Simulation summary

We ran DFT (PBEsol) on ScZrPSe (R3m) and found that its formation energy per atom is -1.56 eV atom⁻¹.